Calculated properties

MoI3 (Pmmn), neutral V_I (site 3 of 4), 32-atom simulation cell by r²SCAN+rVV10 => total spin moment ms of the cell 1 μ_B, maximum site-projected spin moment 2.539 μ_B
K2SrSnBr6 (R3), Te substituting for Br (site 2 of 2), 8.33% Te by DFT (PBEsol) => total spin moment ms of the cell 1 μ_B, maximum site-projected spin moment 0.251 μ_B
spinel Ni2GeO4, Nb_Ge, sublattice concentration 1/4 by rSCAN => total spin moment ms of the cell 15 μ_B, maximum site-projected spin moment 1.623 μ_B
Ta2O5 (Cmmm), F_O (site 2 of 3), x_F = 5% by DFT (r2SCAN) (remark: doubtful) => total spin moment ms of the cell 0.292 μ_B, maximum site-projected spin moment 0.100 μ_B
wurtz-kesterite Ag2FeSiS4, neutral V_S (site 3 of 4), 32-atom simulation cell by HSE12s => total spin moment ms of the cell 16 μ_B, maximum site-projected spin moment 3.584 μ_B
CsAgTeS3 (P2_1/c), Mg_Ag, sublattice concentration 1/4 by TASK (remark: doubtful) => total spin moment ms of the cell 0.992 μ_B
MgCd3Te4 (Pm), neutral Cd vacancy (site 3 of 3), 32-atom cell by r²SCAN+rVV10 (remark: doubtful: the moment doesn't fit the electron count, so bands are partly filled on this k-mesh) => total spin moment ms of the cell 1.25 μ_B, maximum site-projected spin moment 0.191 μ_B
Ga7AlP2Sb6 (Cm), Ge_Ga (site 4 of 7), sublattice concentration 1/21 by DFT (PBEsol) (remark: doubtful) => total spin moment ms of the cell 0.909 μ_B
In8Te2Se3S3 (Pm), neutral H_i, 32-atom simulation cell by r²SCAN+rVV10 => total spin moment ms of the cell 0.926 μ_B, maximum site-projected spin moment 0.137 μ_B
Rb2CdCl2Br2 (I4/mmm), neutral V_Br, 35-atom simulation cell by r²SCAN+rVV10 (remark: doubtful) => total spin moment ms of the cell 0.500 μ_B, maximum site-projected spin moment 0.108 μ_B
chalcopyrite CuGaSe2 (I-42d), Ti substituting for Cu, 1 in 8 by DFT (r2SCAN) (remark: doubtful: the moment doesn't fit the electron count, so bands are partly filled on this k-mesh) => total spin moment ms of the cell 2.333 μ_B, maximum site-projected spin moment 1.506 μ_B
PtV2Te6, neutral v_Te (next to 1 Pt and 2 V) in a sheet, 27-atom simulation cell by hybrid DFT (HSE06) (remark: doubtful) => total spin moment ms of the cell 9.984 μ_B